{"formula": "Ca₂Hg", "sg": "Pnma", "xc": "DFT (r2SCAN)", "mass per unit volume [g/cm3]": 4.99, "energy relative to competing phases [meV/atom]": -13, "E_coh per atom [eV/atom]": 2.00, "DOS(E_F) [per eV per atom]": 0.79}
{"formula": "Cd₂₄Hg₇RhTe₃₂", "sg": "P-43m", "xc": "r²SCAN+rVV10", "mass per unit volume [g/cm3]": 6.25, "energy relative to competing phases [meV/atom]": 37, "E_coh per atom [eV/atom]": 2.33, "DOS(E_F) [per eV per atom]": 0.00}